Calculated properties

Q: What does DFT-PBEsol give for diffusion of the pair of substitutional As and a vacancy on Si sites along the (112)[1-10] symmetric tilt grain boundary in C11b WSi2 (remark: not checked against measurements)?
A: The ΔEm ([1-10]) is 2.13 eV, the ΔEm ([11-1]) is 2.84 eV, the lowest activation energy for migration along the boundary minus that in the bulk is 1.14 eV and the migration barrier in the easiest direction minus the bulk's, plus the segregation energy is -0.75 eV.

Q: What does PBEsol on r2SCAN+rVV10 geometries give for Ruddlesden-Popper Sr5Ti4O13 with 1 Ti replaced by Sn per 2 formula units (relaxed to zero stress, space group C2, axes of the undistorted Ruddlesden-Popper cell, a ≤ b) (remark: not checked against measurements)?
A: The mean Born dynamical charge of strontium in the a direction is 2.47 e, the avg. Sr Born effective charge (BEC, bb component) is 2.47 e, the average Born effective charge of Sr along the c axis is 2.66 e, the mean Born dynamical charge of titanium in the a direction is 6.95 e, the avg. Ti Born effective charge (BEC, bb component) is 6.95 e and the average Born effective charge of Ti along the c axis is 6.20 e.

Q: What does DD-PBE0 on HSE06 geometries give for a lanthanum-for-zirconium substitution adjacent to a fluorine-for-oxygen substitution in zircon-type ZrSiO4 (charge +1, spin 1/2, about C1 symmetry, nucleus: Zr with 8 O at 2.05 to 2.31 Å, 2.11 Å from the atom with the most spin) (remark: the defect's images may have set the spin's place; the isotropic part lacks core polarization)?
A: The anisotropic component (A∥ − A_iso)/2 of the ⁹¹Zr hyperfine tensor is 0.47 MHz.

Q: What does PBEsol on HSE06 geometries give for Al on Si's site next to Zr on Si's site in α-quartz SiO2 (P3221) (charge 0, spin 1/2, about C1 symmetry, nucleus: Al with 4 O at 1.69 to 1.80 Å, part of the defect, 1.8 Å from the atom with the most spin) (remark: HSE06, which gave the structure, may spread the hole too far; the isotropic part lacks core polarization)?
A: The ²⁷Al isotropic hyperfine coupling constant is -24.9 MHz and the ²⁷Al dipolar hyperfine coupling b (A∥ = a_iso + 2b) is 0.56 MHz.

Task: estimate the HSE06-D3//r2SCAN+rVV10 result for W(CO)6 adsorbed on hydroxylated bixbyite In2O3(111), with 3.4 bridging OH per nm² (coverage 0.56 per nm², intact) (remark: not checked against measurements; a bond of the surface opens).
Answer: energy of adsorption, negative when adsorption is favorable -1.13 eV

Q: What does RPBE give for Fe6/Ti(0001) (most stable cluster geometry obtained, surface reaction not included) (remark: the same calculation in r2SCAN+rVV10 missed its lab check; a larger cell may hold a lower, longer shape; rests on an intact structure that is metastable against reacting with the surface; the slab's magnetism may be an artefact; its magnetic state differs between methods)?
A: The binding energy relative to separate adsorbed clusters of 3 and 3 atoms (positive if bound) is 0.31 eV.

Task: estimate the G0W0@ωB97X-D3(BJ)//ωB97X-D3(BJ) result for gaseous Y(OAc)3 (name: tris(acetato)yttrium) (remark: not checked against measurements).
Answer: binding energy of the occupied level numbered 13 from the HOMO, degenerate sets counted once 30.2 eV, binding energy of the occupied level numbered 14 from the HOMO, degenerate sets counted once 31.7 eV, binding energy of the occupied level numbered 15 from the HOMO, degenerate sets counted once 32.9 eV, binding energy of the occupied level numbered 16 from the HOMO, degenerate sets counted once 33.3 eV and binding energy of the occupied level numbered 17 from the HOMO, degenerate sets counted once 34.3 eV

Task: estimate the LC-ωPBE-D3(BJ)/SMD//B3LYP-D4 result for the attack of aqueous HF on SiH(SiH3)2–H (molecular model of Si) with Si–H bond rupture (1 additional explicit water molecule(s), etchant 1 mol/L, direct mechanism without adduct) (remark: this method missed its lab check).
Answer: complexation free energy at 25 °C (reactant complex minus separated reactants) 27.3 kJ mol⁻¹, ΔG‡ vs. separated reactants (Si–F formation, Si–H cleavage, H transfer, 25 °C) 153.9 kJ mol⁻¹ and G_rel of the product complex (25 °C, reference: infinitely separated reactants) -27.8 kJ mol⁻¹

Q: What does r2SCAN ΔSCF give for a Zn atom (with a share of the trapped electrons; neighbours O at 1.96, 1.99 and 2.04 Å; nearest metal Zn at 2.48 Å; 2.11 Å from the defect) at an O vacancy with one H 3.8 Å away (charge -1; as H on metal; the missing O was bonded to 1 In, 1 Ga and 2 Zn; the metals nearest to the vacant site are Zn at 1.6 Å, In at 1.6 Å, Zn at 2.1 Å, Zn at 2.4 Å and Ga at 2.9 Å) in amorphous In-Ga-Zn oxide (In:Ga:Zn = 1:1:4) (remark: not checked against measurements; a learned potential made the glass; it may ionize in a larger cell; metals trap two of the electrons, and in HSE06 such forms are almost never as stable as charge +1; without the cell's charged background, about 0.2 eV higher per unit of positive charge)?
A: The Zn 2p chemical shift in binding energy, referenced to the average of all Zn sites in the defect-free film is 0.00 eV.

Q: What does hybrid DFT (HSE06) give for Ti on Si's site near the interface of SiO2 on the polar faces of 4H-SiC (1.3 Å into the amorphous SiO2 from interface 2, the C face, (000-1), of 4H-SiC against SiO2, at a site bonded to 1 C + 3 O) (remark: one site in one model)?
A: The net spin moment of the cell at charge 0 is 0.00 μB, the distance from the Ti atom to its nearest bonded neighbor, O, in the 0 charge state is 1.743 angstrom and the IAO charge of the Ti atom, charge state 0 is 1.45 e.

Q: What does TASK on r2SCAN geometries give for F-43m BAs containing 5.7×10²⁰ cm⁻³ of Se_As defects (1.56% of As sites) (periodically repeated neutral dopants, lattice constants fixed at the undoped r2SCAN values, no SOC) (remark: not checked against measurements)?
A: The M_rms·V_cell for dopant scattering of electrons (q = 0.66 Å⁻¹, states 0.01 eV from Ec) is 7 eV Å³.

Task: estimate the DFT (r2SCAN) result for a Zn atom (bonded to 4 O; 3.71 Å from the defect) at an O vacancy (charge +2; the missing O was bonded to 1 In and 3 Zn; nearest metals Zn at 2.2 Å, In at 2.3 Å, Zn at 2.3 Å, Zn at 2.5 Å and Zn at 3.3 Å) in amorphous In-Zn mixed oxide with a molar In-to-Zn ratio of 1:5 (remark: such values missed their lab check; a learned potential made the glass).
Answer: ⁶⁷Zn C_Q 10.9 MHz and η (EFG) 0.21

Q: What does r2SCAN on HSE06 geometries give for a ruthenium-for-zirconium substitution in baddeleyite (ZrO2) (charge +2, spin 1, about C1 symmetry, nucleus: O with 1 Ru at 1.90 Å and 2 Zr at 2.21 to 2.22 Å, 1.9 Å from the atom with the most spin) (remark: the ground state is unsure; in a test radical the isotropic part was over 25% off the all-electron value)?
A: The a_iso(¹⁷O) is -13.4 MHz and the ¹⁷O anisotropic hfi parameter (A∥ − a)/2 is -12.6 MHz.

Task: estimate the DD-r2SCAN result for an antimony-for-yttrium substitution in cubic Y2O3 (Ia-3, #206) (ground-state structure at each charge state q) (remark: its two charges lie on unlike sites or axes; not checked against measurements).
Answer: (0/2-) transition level above the valence band 5.23 eV, pressure coefficient of ε(0/-2) − EV 38 meV/GPa and pressure coefficient of EC − ε(0/-2) -9 meV/GPa

Q: What does r2SCAN+rVV10//rev-vdW-DF2 give for SiH3Cl(ads) → SiH2Cl(ads) + H(ads) over O-precovered (13.4 per nm²) Ru/Si-terminated RuSi(110) of the CsCl type (0.97 nm² surface supercell) (remark: the same calculation in rev-vdW-DF2 missed its lab check on clean surfaces' barriers; the layer has a lower arrangement that the search missed; the surface itself rearranges; counts from the reactant's rearranged layer; may include a further rebuilding of the surface)?
A: The ETS relative to the gas-phase reactant is 1.17 eV.

Q: What does RPBE//rev-vdW-DF2 give for the reaction NiCp2* → Ni(Cp)* + (Cp)* on Al-terminated Ni2Al3(10-11) (remark: DFT didn't follow the whole path; the saddle is mainly another motion than the bond's breaking)?
A: The activation energy (Ea) relative to the adsorbed reactant state is 1.35 eV and the ETS relative to the gas-phase reactant is 0.51 eV.